When KAg3Te2 [C2/m] is calculated with r2SCAN+rVV10, the average net Bader charge per K atom is 0.81 e, the average net Bader charge per Ag atom is 0.12 e and the average net Bader charge per Te atom is -0.59 e.

We ran r2SCAN on Cu₃Pd₄Sb₂ [C2/m] and found that its first-neighbor distance r(Cu–Cu) is 2.51 Å, its nearest-neighbour Pd–Cu distance is 2.68 Å, its nearest-neighbour Cu–Sb distance is 2.70 Å and its nearest-neighbour Pd–Sb distance is 2.70 Å.

We ran r2SCAN + SOC on WOF₄ [I4] and found that its valence-band spin splitting Δv is 27 meV, its spin splitting of the conduction band is 25 meV and its k-linear conduction-band spin-splitting coefficient is 0.14 eV Å.

We ran GW (G0W0@r2SCAN) on TaLi₈O₆ [P1̄] and found that its calculated direct gap Eg^dir is 2.53 eV, its spectral weight of the quasiparticle peak at the VBM is 0.76 and its renormalisation factor Z at the conduction-band minimum is 0.78.

We ran HSE06 on EuClF [P4/nmm] and found that its calculated direct gap Eg^dir is 3.08 eV.

When Ga₇Sr₂Ge [P4̄m2] is calculated with r2SCAN, the modulus of rigidity (G) is 26.6 GPa, the E is 69.3 GPa, the negative ratio of transverse to axial strain is 0.30, the mass density is 5.76 g/cm³, the bulk modulus B is 58.2 GPa and the elastic anisotropy (universal index) is 2.7.

When BaSrZnS3 [Pnma] is calculated with r2SCAN+rVV10 shifted to the HSE06 gap, the refractive index na at 589 nm is 2.32, the n (E ∥ b, λ = 589 nm) is 2.33 and the c-axis refractive index at 589 nm is 2.31.

We ran r2SCAN+U+rVV10 on MnInCl6 [C2] and found that its DOS-weighted average of E − E_VBM over occupied Cl 3p states is -2.30 eV.

When C₁₈H₂₈FeN₁₄O₂Se₂ [P1̄] is calculated with r2SCAN+rVV10, the average QTAIM atomic volume of Fe is 7.9 Å3, the average QTAIM atomic volume of C is 8.8 Å3, the average QTAIM atomic volume of O is 21.5 Å3, the average QTAIM atomic volume of N is 12.5 Å3, the average QTAIM atomic volume of H is 5.7 Å3 and the average QTAIM atomic volume of Se is 36.7 Å3.

We ran r2SCAN on MnEuNH₂ [P4/mmm] and found that its resistivity–mean free path product along the worst axis is 148 ×10⁻¹⁶ Ω m².

When Cr₄InCuTe₈ [F4̄3m] is calculated with r2SCAN+rVV10, the magnetization M is 0.85 Bohr magnetons per atom.

We ran r2SCAN+rVV10 on KTl2I3 [Immm] and found that its me* is 0.46 m0.

We ran r2SCAN on AgRu₂La₄ [P1] and found that its DOS(EF) is 0.75 per eV per atom.

We ran r2SCAN+U on Rb2CrO3 [C2/c] and found that its Curie temperature (Tc) is 20 K, its mean-field ordering temperature is 126 K, its Weiss constant θ is 126 K, its bandwidth of spin-wave excitations is 65 meV, its spin wave stiffness parameter Dsw is 12 meV Å² and its magnetic exchange stiffness (Aex) is 0.10 pJ/m.

When ScLiGeS₃ [P2₁/m] is calculated with r2SCAN+rVV10 shifted to the HSE06 gap, the refractive index at 589 nm for light polarized at 33° to a is 2.73, the n (E ∥ b, λ = 589 nm) is 3.14 and the refractive index (589 nm, 22° from c) is 3.17.

When Ga2CrPuO8 [Cmmm] is calculated with r2SCAN, the Cr atomic magnetic moment μ(Cr) is 1.66 μB and the Pu atomic magnetic moment μ(Pu) is 2.24 μB.

When BiCu₃ [Pm3̄m] is calculated with r2SCAN, the bulk modulus B is 103 GPa.

When LuScB₂O₆ [R3̄] is calculated with HSE06, the calculated direct gap Eg^dir is 6.59 eV and the calculated Eg (with SOC) is 6.54 eV.

When GaZnAg₂Ca₄ [R3̄m] is calculated with r2SCAN, the modulus of rigidity (G) is 25.0 GPa, the E is 62.1 GPa, the negative ratio of transverse to axial strain is 0.24, the mass density is 4.30 g/cm³, the bulk modulus B is 40.4 GPa and the elastic anisotropy (universal index) is 0.44.

When Bi₃Li₂KS₆ [C2/m] is calculated with r2SCAN shifted to the HSE06 gap, the n(0) is 2.82, the ε_inf is 7.96, the index of refraction at 589 nm is 3.16, the long-wavelength birefringence is 0.239, the double refraction for 589 nm light is 0.341 and the photon energy at which the direct absorption coefficient reaches 1 μm⁻¹ is 2.50 eV.

We ran r2SCAN on AlWSi [P3₂12] and found that its density of states at the Fermi energy including spin-orbit interaction is 0.49 per eV per atom and its E_coh (SOC) is 5.51 eV atom⁻¹.

When C₁₇H₁₄NOP [P1̄] is calculated with r2SCAN+rVV10, the mean atomic volume is 9.9 Å3/atom.

We ran r2SCAN on Sn₄AuCu₂ [R3̄m] and found that its average net Bader charge per Cu atom is -0.21 e, its average net Bader charge per Au atom is -0.85 e and its average net Bader charge per Sn atom is 0.32 e.

When CdSrGeCl₆ [P4₂nm] is calculated with r2SCAN+rVV10, the E_f is -1.70 eV atom⁻¹.